DFT results

Within r²SCAN, CaRu₂GeN (space group Cmcm, No. 63) is found to have a modulus of elasticity in shear of 62.1 GPa, a Young's modulus of 165 GPa, a Poisson's coefficient ν of 0.33, a theoretical density of 7.08 g/cm³, a bulk modulus B of 152 GPa and an elastic anisotropy index Aᵁ of 0.46. Within r2SCAN+U, Co₃Cr(PO₄)₄ (space group Pm, No. 6) is found to have an effective mass of electrons of 25.00 m₀. Within r2SCAN+U, iron(III) metaphosphate (space group Cc, No. 9) is found to have a C11 of 137 GPa, a C12 of 35.2 GPa, a C13 of 18.3 GPa, a C22 of 118 GPa, a C23 of 31.1 GPa and a C33 of 98.5 GPa. Within r²SCAN, NiPt5 (space group Cmmm) is found to have a volume per atom of 14.9 A^3/atom. Within r²SCAN, η-TiNi₃ is found to have a resistivity–mean free path product along the worst axis of 61.9 ×10⁻¹⁶ Ω m². the scandium zirconium vanadium antimonide ScZrV₂Sb₂ (space group I4mm, No. 107) was studied in r²SCAN, where its maximum sphere-projected spin moment equals 1.85 μB, its splitting between spin-up and spin-down bands averaged over the top 1 eV of filled states equals 0.239 eV, its mean spin splitting ⟨ΔEs⟩ of the empty bands (lowest 1 eV) equals 0.21 eV, its max. current spin polarization P_max equals 36 % and its total energy of the lowest non-AM ordering minus that of the lowest AM ordering equals 7.9 meV per magnetic atom. Nb6W5Al (space group Immm) was studied in r²SCAN, where its enthalpy of formation equals -0.07 eV/atom. C₁₇H₁₃ClO₂ (space group P2₁, No. 4) was studied in r2SCAN+rVV10, where its shortest C–H bond length equals 1.08 Å, its distance between nearest carbon atoms equals 1.33 Å, its shortest C–O bond length equals 1.41 Å and its shortest C–Cl bond length equals 1.74 Å. Within HSE06, BiAlS2 (space group P2/c) is found to have a computed energy gap including spin-orbit interaction of 0.00 eV. Ti6MoCo5 (space group Cmmm) was studied in r²SCAN, where its enthalpy of formation equals -0.35 eV/atom. Within r2SCAN+rVV10, the yttrium cobalt chloride Y₆CoCl₁₀ (space group P1̄, No. 2) is found to have an E above hull of 0.0 meV atom⁻¹, a cohesive energy of 4.79 eV/atom and a theoretical density of 3.47 g/cm³. ScHSe (space group P6̄m2, No. 187) was studied in r²SCAN, where its volume per atom equals 13.9 A^3/atom. intermetallic LaAuIn (space group Imm2, No. 44) was studied in r²SCAN, where its incompressibility equals 72 GPa. Within r²SCAN, intermetallic Nb₂RuIr₅ (space group Pbam, No. 55) is found to have a Nb 4d partial density of states at the Fermi level per eV per Nb atom of 0.21, a Ru 4d partial density of states at the Fermi level per eV per Ru atom of 0.70 and an Ir 5d partial density of states at the Fermi level per eV per Ir atom of 0.45. Y6C3SeS2 (space group C2/m) was studied in r²SCAN, where its C44 equals 91.2 GPa, its C55 equals 78.8 GPa, its C66 equals 66.7 GPa, its C15 equals 9.2 GPa, its C25 equals -1.2 GPa and its C35 equals -4.4 GPa. Within r²SCAN, the strontium magnesium niobium oxide Sr₄MgNb₃O₁₂ (space group Im3̄m, No. 229) is found to have a L* (CIELAB colour) of 39, an a* (CIELAB colour) of -1, a colour coordinate b* of -8 and a C* of 8.